Computed values

Formula	Space group	Functional	Result
rhombohedral NiY2GeO6	R-3	r2SCAN meta-GGA	calculated VBM–CBM gap 2.72 eV
trigonal ZrNi2P2	P-3m1	r2SCAN meta-GGA	volume per atom 14.3 Å³ per atom
monoclinic AlIn2Ga2As5	Cm	HSE06 hybrid DFT	calculated VBM–CBM gap 1.05 eV
cubic iron disilicide (FeSi2)	Fm-3m	DFT-LDA	frequency of the lowest Γ-point optical mode (negative values denote imaginary frequencies) 313.9 cm-1